With B3LYP-D4/C-PCM, we obtain for the transition state in the aqueous cleavage of the Ge-S bond of GeH2(OH)-SGeH3 (a cluster model of GeS2) by H3PO4 (3 further explicit waters, etchant at 1 mol/L, direct path with no adduct; at this point: Ge-O forms, Ge-S breaks and 2 H transfers) a length of the Ge–S bond to the leaving group of 2.769 Å, a magnitude of the imaginary wavenumber of 987 cm⁻¹, a bond-forming Ge–O distance of 1.931 Å and an angle of the bond being formed to the leaving-group bond of 173 degrees. Calculations on the second transition state in the aqueous cleavage of the Ge-S bond of Ge(OH)3-SGeH3 (a cluster model of sulfur-passivated germanium) by water (3 further explicit waters, in pure water, associative path; at this point: Ge-S breaks) with B3LYP-D4/C-PCM yield a length of the Ge–S bond to the leaving group of 3.137 Å and a magnitude of the imaginary wavenumber of 51 cm⁻¹. With B3LYP-D4/C-PCM, we obtain for the intermediate in the aqueous cleavage of the Ge-S bond of Ge(OH)3-SGeH3 (a cluster model of sulfur-passivated germanium) by water (3 further explicit waters, in pure water, associative path; at this point: adduct) a length of the Ge–S bond to the leaving group of 2.264 Å. Calculations on the first intermediate in the aqueous oxidation of the Ge-S bond of GeH2(OH)-SGeH3 (a cluster model of GeS2) by Br2 (3 further explicit waters, etchant at 1 mol/L, multistep oxidation; at this point: with the bond whole) with B3LYP-D4/C-PCM yield a length of the Ge–S bond to the leaving group of 2.314 Å. With B3LYP-D4/C-PCM, we obtain for the second transition state in the aqueous cleavage of the Ge-S bond of Ge(OH)3-SGeH3 (a cluster model of sulfur-passivated germanium) by OH⁻ (3 further explicit waters, etchant at 1 mol/L, associative path; at this point: Ge-S breaks) a length of the Ge–S bond to the leaving group of 2.855 Å and a magnitude of the imaginary wavenumber of 102 cm⁻¹. With B3LYP-D4/C-PCM, we obtain for the first transition state in the aqueous cleavage of the Ge-S bond of Ge(OH)3-SGeH3 (a cluster model of sulfur-passivated germanium) by HCl (3 further explicit waters, etchant at 1 mol/L, its parts already together, associative path; at this point: Ge-Cl forms and H transfer) a length of the Ge–S bond to the leaving group of 2.434 Å, a magnitude of the imaginary wavenumber of 174 cm⁻¹, a bond-forming Ge–Cl distance of 2.358 Å and an angle of the bond being formed to the leaving-group bond of 177 degrees.